We ran r2SCAN+rVV10 on the reaction PH3(g) → PH2* + H* (dissociative adsorption; PH2 goes to the Ga atom and H to the N atom) at two bonded surface atoms (bare Ga and bare N) on clean (110)-oriented GaAs surface (1.35 nm² slab cell) and found that its Bader charge of the reacting N atom at the transition state is -1.47 e, its Bader charge of the reacting Ga atom at the transition state is 0.97 e, its Bader charge of the reacting P atom at the transition state is 0.90 e and its Bader charge of the reacting H atom at the transition state is 0.16 e.